First-principles data

| compound | space group | method | E(VB) − E(VB−1) in the spin channel of the valence-band maximum [eV] |
|---|---|---|---|
| monoclinic KPuO3Cl | #11 | r2SCAN | 0.00 |